DFT results

HgZnSe2 [No. 8], P = 2 GPa
functional: MN12-SX
calculated min. direct gap: 0.922 eV

CaGeSeO6 [No. 149]
functional: SevenNet-0 (machine-learned potential)
lowest Γ-point phonon frequency excluding acoustic modes (imaginary reported as negative): 170.3 cm-1

HfIrCuIn [No. 216]
functional: DFT-LDA
average DOS within approximately ±0.2 eV of the Fermi level: 0.599 states/eV per atom
average Fermi velocity: 4.432 10⁵ m/s

CaAgCdSi2 [No. 119]
functional: r2SCAN meta-GGA
ρ_calc: 5.232 g cm⁻³
average distance from each atom to its closest neighbor: 2.633 Å
lattice constant a: 4.294 Å
cell parameter along the c axis: 10.90 Å
Cd-site bond length averaged over the 4 nearest neighbours: 2.664 Å

CsRbKSb [No. 216]
functional: r²SCANh
calculated band-gap energy: 1.84 eV

TiFe2Pb [Fm-3m]
functional: HSE06 hybrid DFT
calculated band-gap energy: 1.30 eV

BaCaLaNbO6 [I-4]
functional: r²SCAN+D3(BJ)-ATM
mean atomic volume: 15.1 Å^3/atom

Cu2HgSiSeS3 [No. 8]
functional: GGA-PBEsol
aggregate compressional wave velocity VP: 4.587 km/s
vt (polycrystal): 2.259 km/s
ΘD (elastic): 280.3 K